According to DFT (PBE), Ta$_5$VC$_2$N$_4$ (Cm) has an average of the 3 shortest interatomic distances from the V site of 1.956 Å.